First-principles data

With HSE, we obtain for substitutional Zn on the Cu site (Zn(Cu)) in Ca₃Cu₄Ga₄ (#217) (on 1 of 16 sublattice sites) a near-Fermi-level density of states (DOS, window half-width ≈ 0.4 eV) of 0.355 states/eV per atom.
With BLYP, we obtain for Ti₂NbRuAl₄ (#47) a near-Fermi-level density of states (DOS, window half-width ≈ 0.4 eV) of 0.657 states/eV per atom.
With GGA-PBEsol, we obtain for substitutional C on the B site (C(B)) in Cr23C6-type Fe₂₃B₆ (on 1 of 6 sublattice sites) (remark: doubtful) a near-Fermi-level density of states (DOS, window half-width ≈ 0.4 eV) of 0.913 states/eV per atom and a total spin moment m_s of the cell of 46.8 μ_B.
Calculations on Sn substituting for Nb in NbS (P3m1) (1 in 18) with GGA-PBEsol yield a near-Fermi-level density of states (DOS, window half-width ≈ 0.4 eV) of 0.605 states/eV per atom.
With SOGGA, we obtain for substitutional Pb on the Mg site (Pb(Mg)) in SrMg₂Rh₂ (#139) (on 1 of 10 sublattice sites) a near-Fermi-level density of states (DOS, window half-width ≈ 0.4 eV) of 0.461 states/eV per atom.
With GGA-PBEsol, we obtain for Ag₇AuAl₆ (#38) a near-Fermi-level density of states (DOS, window half-width ≈ 0.4 eV) of 0.251 states/eV per atom.
With OFR2, we obtain for Sc₂Cu₄Ni₂Ge (#12) a near-Fermi-level density of states (DOS, window half-width ≈ 0.4 eV) of 0.516 states/eV per atom.
With r2SCAN+D3(BJ)-ATM, we obtain for Y₅AgIn₄ (#123) a near-Fermi-level density of states (DOS, window half-width ≈ 0.4 eV) of 0.619 states/eV per atom.
Calculations on substitutional Ni on the Mn site (Ni(Mn)) (site 1 of 2) in Mn₂FeCoN₄ (#82) (on 1 of 8 sublattice sites) with GGA-PBEsol yield a near-Fermi-level density of states (DOS, window half-width ≈ 0.4 eV) of 0.750 states/eV per atom.
Calculations on Ta₅Cu₄Ge₄ (#87) with r2SCAN+SOC yield a near-Fermi-level density of states (DOS, window half-width ≈ 0.4 eV) of 0.270 states/eV per atom.
Calculations on CsCl-type TiCo with LDA yield a near-Fermi-level density of states (DOS, window half-width ≈ 0.4 eV) of 1.374 states/eV per atom and a largest atomic spin magnetic moment of 0.000 μ_B.
With optPBE-vdW, we obtain for a neutral Cu interstitial in SrCu2Al3 (Cmcm) (24-atom cell) a near-Fermi-level density of states (DOS, window half-width ≈ 0.4 eV) of 0.241 states/eV per atom.